Calculated properties

When a sheet of HfZrTi2Se8 (P2/m) (1 layer) is calculated with PBE+D3(BJ) (remark: doubtful), the density of states within about 0.2 eV of the Fermi level is 0.173 states/eV per atom.

We ran GGA-PBE on a (100)-cut slab of In (approx. thickness 8 Å, Al instead of the outermost In) (remark: doubtful) and found that its density of states within about 0.2 eV of the Fermi level is 0.463 states/eV per atom.

We ran WC on a (100)-oriented ZrCuSi$_{2}$ surface (#129) (thickness t = 3.7 Å) and found that its density of states within about 0.2 eV of the Fermi level is 0.659 states/eV per atom.

When a (111)-cut slab of MgAg$_{3}$ (approx. thickness 7 Å, Cd instead of the outermost Mg) is calculated with GGA-PBEsol (remark: doubtful), the density of states within about 0.2 eV of the Fermi level is 0.359 states/eV per atom.

We ran DFT-LDA on PdAu$_{2}$ (#139) and found that its density of states within about 0.2 eV of the Fermi level is 0.371 states/eV per atom and its mean Fermi velocity is 8.450 10⁵ m/s.

When a (100)-oriented ordered TiSi$_{0.5}$Ge$_{1.5}$ surface (#5) (thickness t = 4.3 Å) is calculated with r²SCAN, the density of states within about 0.2 eV of the Fermi level is 0.670 states/eV per atom.

We ran GGA-PBEsol on a (111)-oriented L12-ordered Fe$_{3}$Pt surface (thickness t = 8.5 Å) (remark: doubtful) and found that its density of states within about 0.2 eV of the Fermi level is 1.216 states/eV per atom.

When a (110)-oriented Fe$_{2}$CoNi surface (#47) (thickness t = 4.1 Å) is calculated with GGA-PBEsol, the density of states within about 0.2 eV of the Fermi level is 1.026 states/eV per atom, the spin polarisation near the Fermi level is -66.34 % and the largest spin moment on one atom is 2.924 μB.

When a (100)-oriented CaN$_{2}$ surface (#139) (thickness t = 5.3 Å) is calculated with r²SCAN, the density of states within about 0.2 eV of the Fermi level is 0.608 states/eV per atom.

We ran GGA-PBE on a (100)-oriented Ni$_{2}$GaSb surface (#31) (thickness t = 5.5 Å) and found that its density of states within about 0.2 eV of the Fermi level is 0.653 states/eV per atom.

When HfSeTe (#156) is calculated with PBE+D3(BJ), the density of states within about 0.2 eV of the Fermi level is 0.227 states/eV per atom.

When a (100)-oriented ThSbTe surface (#129) (thickness t = 4.4 Å) is calculated with GGA-PBEsol (remark: doubtful), the density of states within about 0.2 eV of the Fermi level is 0.745 states/eV per atom.